DFT results

At the HSE level, the (W_Hf + Oᵢ) complex in ordered Hf₀.₅Zr₀.₅O₂ (No. 7) (polar orthorhombic phase, Hf and Zr in alternate (001) planes, charge +1, spin 1/2, about C1 symmetry, nucleus: W with 7 O at 1.91 to 2.10 Å, part of the defect, 1.95 Å from the atom with the most spin) (remark: transition-metal guests' couplings missed their lab check; this charge is never the stable one; the PAW potential made test molecules' isotropic parts too large; the isotropic part lacks core polarization; in a test radical the isotropic part was over 25% off the all-electron value) shows a ¹⁸³W hyperfine tensor principal value of smallest magnitude of -30.4 MHz, a ¹⁸³W hyperfine tensor principal value of intermediate magnitude of -33.0 MHz and a tungsten-183 hyperfine interaction tensor eigenvalue of greatest magnitude of -34.2 MHz.
According to HSE, Ni on Ti's site in rutile TiO2 (P42/mnm) (net spin 1 μB at charge +1 and 0 μB at charge 0) (remark: one charge is never the lowest (negative U); the spin is unsure; the same atoms are lower as another defect; depends on the cell's size; from an extrapolated curve; such values missed their lab check) has a Franck–Condon relaxation energy in charge state +1 after a vertical transition from charge state 0 of 1.11 eV and a Huang–Rhys factor S for relaxation in charge state +1 from the geometry of charge state 0 of 31.
At the DD-PBE0 on HSE06 geometries level, a silicon-on-carbon antisite paired with vanadium substituting for silicon in 4H-SiC (4H polytype, charge -1, spin 1, on the quasi-cubic site of C and the quasi-cubic site of Si, about C3v symmetry, nucleus: Si with 3 Si at 2.17 to 2.18 Å and 1 V at 2.28 Å, part of the defect, 2.28 Å from the atom with the most spin) shows a spin density integrated over the atom's Voronoi cell of 0.009 electrons.
At the optB88-vdW on rev-vdW-DF2 geometries level, an ordered monolayer of the amine C10H6F17N (R-NH2 → RNH2*, R = 1H,1H,2H,2H-perfluorodecyl) on bare Ir(111) substrate (Γ = 3.14 molecules nm⁻², 2/cell) (remark: this kind of calculation missed its lab check; such changes were mostly too negative; noisy by about 0.05 eV) shows a work function shift ΔΦ on coating of -1.67 eV.
According to harmonic transition-state theory on RPBE//rev-vdW-DF2, the reaction ScBr3* + Si* → ScBr2* + SiBr* on Sc/Si-terminated ScSi(010) (axes c < a < b) (remark: an adsorbate has partly split) has a log10 of the reverse rate constant in s⁻¹ at 300 °C, per site at unit coverages of 10.2.
According to r²SCAN, the nitrogen–oxygen-vacancy complex in the vicinity of the Si(001)–Si₄O₅N₂ interface (0.3 angstroms inside the Si₄O₅N₂ (amorphous) from interface 1) (remark: one site in one model; not checked against measurements) has a passivation reaction energy referenced to molecular N₂ (E_F at Si mid-gap, negative = exothermic) of -0.62 eV and an E(products) − E(reactants) for passivation by NH₃ yielding 3/2 H₂, with ε_F at silicon midgap of 0.37 eV.
According to r²SCAN, an O atom (bonded to 2 In and 1 Ga; 2.65 Å from the defect) at an O vacancy (charge +2; the missing O was bonded to 1 In, 2 Ga and 1 Zn; nearest metals In at 2.3 Å, Zn at 2.4 Å, Ga at 2.6 Å, Ga at 2.7 Å and Ga at 3.1 Å) in amorphous In-Ga-Zn oxide (In:Ga:Zn = 3:2:1) (remark: not checked against measurements; a learned potential made the glass; without the cell's charged background, about 0.2 eV higher per unit of positive charge; with the core hole its sign may differ) has an initial-state O 1s core-level shift (CLS) from the mean O binding energy in the defect-free film of 0.15 eV and a change in the atom's initial-state O 1s binding energy on introducing the defect of -0.04 eV.
According to r²SCAN, an O atom (bonded to 3 In and 1 Zn; 3.43 Å from the defect) at an O vacancy with one H 4.6 Å away (charge +1; as H on metal; the missing O was bonded to 1 In and 3 Zn; the metals nearest to the vacant site are Zn at 1.9 Å, Zn at 2.3 Å, In at 2.6 Å, Zn at 2.9 Å and Ga at 3.2 Å) in amorphous InGaZnO4 (cooled at 270 K/ps) (remark: not checked against measurements; a learned potential made the glass; includes a lasting rearrangement of the glass; without the cell's charged background, about 0.2 eV higher per unit of positive charge; with the core hole its sign may differ) has an initial-state O 1s core-level shift (CLS) from the mean O binding energy in the defect-free film of 0.24 eV and a change in the atom's initial-state O 1s binding energy on introducing the defect of 0.18 eV.